Simulation summary

F2(ads) on clean Pt(111), coverage 0.94 per nm², reacted: split into 2 × F (on Pt), 1 F-F bond opened
functional: r²SCAN+rVV10
d_min(F_ads-Pt_surf): 1.94 Å

W_4/1T-PtSe2 (monolayer)
functional: r²SCAN+rVV10
remark: this method missed its lab check; reactions weren't searched for, so a lower one may exist
ΔE (surface-bond-breaking vs lowest-energy intact configuration): -8.02 eV